{"compound": "indium phosphide (InP)", "space_group": "F-43m", "system": "isotropic in-plane tensile strain, (100) orientation, out-of-plane lattice spacing optimized", "method": "DFT-r2SCAN", "interatomic distance of the most elongated In-P neighbor pair at 0% applied biaxial strain [angstrom]": 2.558, "interatomic distance of the most elongated In-P neighbor pair at 0.8% applied biaxial strain [angstrom]": 2.564, "interatomic distance of the most elongated In-P neighbor pair at 2% applied biaxial strain [angstrom]": 2.573, "interatomic distance of the most elongated In-P neighbor pair at 4% applied biaxial strain [angstrom]": 2.589, "interatomic distance of the most elongated In-P neighbor pair at 6% applied biaxial strain [angstrom]": 2.605, "interatomic distance of the most elongated In-P neighbor pair at 8% applied biaxial strain [angstrom]": 2.622}